First-principles data

Calculations on cubic CrIr3 (space group Pm-3m) with DFT-r2SCAN yield a mean Bader basin volume V_Bader of Cr of 8.8 Å^3 and a mean Bader basin volume V_Bader of Ir of 15.5 Å^3.